First-principles data

DFT-r2SCAN run on monoclinic BeSiAsP (Cc) finished: n for E ∥ (θ = 56° from z, φ = 0° from x) = 3.011, refractive index nb (E ∥ b) = 3.028, refractive index nc (E ∥ c) = 3.058